Calculations on Cu2Pd6Ge (space group #12) with PET-OMat-S (machine-learned potential) yield a bulk modulus B_0 of 149 GPa.
With HSE06 hybrid DFT, we obtain for a (110)-oriented surface of PtRu3GeSi3 (space group #99) (10.6 Å thick layer) (remark: doubtful: it includes the strain energy of another functional's geometry) a surface energy of 0.9 J/m2.
Calculations on substitutional Ta on the Hf site in AlIr2HfSr (space group #119) (substitution level 1/5) with MS1 yield a density of states within about 0.4 eV of the Fermi energy of 0.522 states/eV per atom.
With EAM (force field), we obtain for a (010)-oriented surface of AlAu4Pd (space group #38) (4.0 Å thick layer) a surface energy of 1.1 J/m2.